Calculated properties

monoclinic B7C4N7(100) surface in No. 9 by r²SCAN => surface energy 0.06 J/m²
cubic KBaScMoO6(311) surface in No. 216 by r²SCAN (remark: may be polar) => surface energy 1.19 J/m²
CuCr2O7 in P21, (001) surface by r2SCAN+U+rVV10 => surface energy 0.24 J/m²
cubic La3BSb(100) surface in No. 221 by r²SCAN => surface energy 0.63 J/m²
cubic ScFeRh2(111) surface in No. 225 by r²SCAN => surface energy 2.13 J/m²
Zr3Ir3SiP2 in P-62m, (11-21) surface by PBEsol => surface energy 1.91 J/m²
monoclinic CaLa2PdO6(010) surface in No. 14 by r²SCAN => surface energy 1.28 J/m²
Sc3ZrNbSnB8Bi in P3m1, (0001) surface by r²SCAN => surface energy 0.18 J/m²